First-principles data

formula & symmetry & case & theory & remark & result \\
\hline
CsGdS4Si(011) slab & #19 & top layer a half-occupied layer of S, then a half-occupied layer of Gd, S, Si, a half-occupied layer of S and S & r²SCAN+rVV10 & - & outer atoms move out from slab middle (S) -0.11 Å \\
SnO2 (tin dioxide) & #136 & diffusion of the Mg_{Sn}-V_{Sn} complex, rutile, q=-6 & r²SCAN & r2SCAN's barrier changed by -0.51 eV from the smaller supercell to the larger, so it may not be converged in the cell's size; The guest and the vacancy have formal charges of one sign, so they may repel, and be kept together only by the definition; In r2SCAN a form with the empty site further from the guest, or the host further rearranged, lies up to 1.0 eV below the lowest compact form; In r2SCAN, at the lowest form, a mostly filled level lies 0.35 eV above the host's conduction edge, so with that method's gap the defect may not hold this charge there & migration barrier (in all three dimensions) 1.79 eV; top of the highest hop in which the guest moves 1.77 eV \\
CuGeLa3Se7 & #173 & Zr on the La site & DD-RSH-CAM & - & transition level above valence band (+1/0) 1.77 eV; transition level below conduction band (+1/0) 0.68 eV \\
β-gallium oxide & - & Be-Fe pair (Be_{Ga}–Fe_{Ga}) & r²SCAN & - & transition level above valence band (+1/0) 0.71 eV; transition level above valence band (0/-1) 1.07 eV; transition level above valence band (-1/-2) 3.56 eV \\
beta-O5PV2(101) slab & #141 & top layer O, then O and 3 V and, on the other side, top layer 3 O, then P & r²SCAN & - & mean surface energy 1.75 J/m²; mean tensile surface stress averaged over directions 1.5 N/m \\
Nd(IO3)3 & P21/c & O vacancy, site 4e at 0.33 0.59 0.88 & r²SCAN with HSE06 band edges & further charges may be stable; 4f levels left out & transition level above valence band (+2/+1) 1.77 eV; transition level below conduction band (+2/+1) 3.14 eV; transition level above valence band (+1/0) 1.81 eV; transition level below conduction band (+1/0) 3.10 eV \\
Bi2Se3 (bismuth selenide) & #11 & (10-1) surface, top layer Se, then Se and Bi & r²SCAN+rVV10 & - & empty surface states below conduction bottom 0.25 eV; tensile surface stress averaged over directions 0.0 N/m \\
bixbyite In2O3 & Ia-3 & C on O's site next to Sn on In's site & r²SCAN & - & transition level above valence band (+2/0) 1.51 eV \\
Co4FeMn3(101) slab & #123 & top layer a half-occupied layer of Fe, then Co & r²SCAN & - & outer atoms move out from slab middle (Fe) -0.06 Å \\
B19 PdTi(001) slab & - & top layer Pd, then Ti & r²SCAN & - & work function 4.41 eV \\
OSb2Te2 & #12 & O monovacancy, in the growth limit that most favours this defect & r²SCAN+rVV10 with HSE06 band edges & further charges may be stable & formation energy with Fermi level at valence band top (charge +2) 0.28 eV \\
Ba2YGaS5 & P-1 & neutral S vacancy, site 2i at -0.01 0.24 0.49, S-rich & r²SCAN+rVV10 & - & unrelaxed formation energy 3.34 eV; change of net moment 0.0 μB \\
C6H11N3 & #15 & N monovacancy, Wyckoff site 8f, x = 0.22, y = 0.03, z = 0.06 & HSE & - & transition level above valence band (+1/-1) 3.30 eV; transition level below conduction band (+1/-1) 2.06 eV \\
InRhU(10-10) slab & #189 & top layer U, then Rh & r²SCAN & - & tensile surface stress averaged over directions 1.7 N/m \\
Bi8Se9 & #166 & dilute Zn solute & r²SCAN+rVV10 & it replaces Bi; with a chemical potential of 0.0 eV for the replaced atom & heat of solution from its element -0.42 eV \\
h-boron nitride & #194 & N-N pair (N_{B}–N_{B}) & HSE & the host may rearrange around N_B–N_B(-1); the host may rearrange around N_B(-1) & binding energy (positive if they attract) (Fermi level at the conduction band's bottom) 0.29 eV \\